ordered W₀.₇₅Mo₀.₂₅Se₂ [Pm] by PBE+D3(BJ) (remark: doubtful) => β (conventional cell) 90.12 degrees